Simulation summary

Within PBEsol on r2SCAN geometries, one impact of a neutral 25 eV Ar atom on Si(111):H (one H per top Si atom) after exchange of 7.8 H per nm² for Cl (perpendicular incidence, path 1.72 Å from Cl lying 2.1 Å above the top and 1.72 Å from Si lying at the top itself, slab temperature 0 K, at the time of largest force on the projectile) (remark: not checked against measurements; one trajectory, not a mean) is found to have a potential energy relative to the slab at rest and the projectile at infinity of 4.95 eV.
One impact of a neutral 50 eV Ar atom on bare (110) face of W (at normal incidence, lateral offsets 1.57 Å and 1.69 Å from two W atoms at the top, surface at 0 K, at F<sub>max</sub> on the projectile) was studied in RPBE on r2SCAN geometries (remark: not checked against measurements; one trajectory, not a mean), where its potential energy relative to the slab at rest and the projectile at infinity equals 34.61 eV.
Within r2SCAN+rVV10 on r2SCAN geometries, one impact of a neutral 25 eV Ar atom on β-Si<sub>3</sub>N<sub>4</sub>(0001), 6.0 nm⁻² NH<sub>2</sub> + 6.0 nm⁻² NH, + 2.7 nm⁻² HCl (incident along the normal, aimed at a point 0.1 Å from the highest Si atom, on a line that passes 1.66 Å from H 4.3 Å above the top and 1.73 Å from N 3.3 Å above the top, slab at 0 K, at the moment of the greatest force on the projectile) (remark: not checked against measurements; one trajectory, not a mean) is found to have a potential energy relative to the slab at rest and the projectile at infinity of 8.01 eV.
One impact of a neutral 25 eV Xe atom on bare (110) face of Mo (0 K slab, normal-incidence trajectory whose line lies 0.87 Å from one Mo at the top and 0.84 Å from another Mo 2.1 Å under the top, taken at the projectile's force maximum) was studied in PBEsol on r2SCAN geometries (remark: not checked against measurements; one trajectory, not a mean), where its potential energy relative to the slab at rest and the projectile at infinity equals 9.28 eV.
One impact of a neutral 25 eV Ar atom on initially bare TiN(100), after 11.2 exchanges per nm² of N for 2 O (incident along the normal, on a line that passes 1.72 Å from O 0.4 Å above the top and 1.61 Å from O 0.2 Å above the top, slab at 0 K, at the moment of the greatest force on the projectile) was studied in RPBE on r2SCAN geometries (remark: not checked against measurements; one trajectory, not a mean), where its potential energy relative to the slab at rest and the projectile at infinity equals 14.07 eV.
One impact of a neutral 50 eV Ar atom on α-quartz SiO<sub>2</sub>(0001) bearing 9.7 nm⁻² geminal silanols, OH-to-F exchanged at 6.3 nm⁻² (perpendicular impact, aimed 0.42 Å laterally from a surface F at the very top and 1.70 Å from a H atom 0.1 Å beneath the top, 0 K slab, at the instant of greatest force on the projectile) was studied in PBEsol on r2SCAN geometries (remark: not checked against measurements; one trajectory, not a mean), where its potential energy relative to the slab at rest and the projectile at infinity equals 17.03 eV.
One impact of a neutral 75 eV Ar atom on bare (111) face of Cu (impact along the surface normal, aimed at 0.1 Å from the centre of the broadest gap between the top-lying atoms, b = 1.36 Å and b = 1.47 Å relative to two top Cu atoms, slab at 0 K, at the peak of the force on the projectile) was studied in r2SCAN (remark: not checked against measurements; one trajectory, not a mean), where its potential energy relative to the slab at rest and the projectile at infinity equals 36.24 eV.